Calculated properties

Within HSE06, a (001)-oriented surface of BiCuO₃ [No. 14] (8.4 Å film) is found to have a computed lowest direct band-gap energy E_dir of 2.144 eV.

An ultrathin sheet of BiIn₃Te₆ [No. 11] (2 layers) was studied in rVV10, where its WF equals 4.63 eV.

Within PBEsol, MnSn₂Y₆ [No. 189] is found to have a near-Fermi-level density of states (DOS, window half-width ≈ 0.2 eV) of 1.047 states/eV per atom, an electron spin polarization in an energy window around EF of 24.86 %, a G_VRH of 29.82 GPa, an E_Hill of 76.14 GPa, a C11 of 99.16 GPa and a C12 of 27.62 GPa.

Within r2SCAN, Snᵢ[0] in CdPb₆S₈Sn [No. 10] (32-atom cell) is found to have a maximum atomic displacement in the host lattice of 3.174 Å.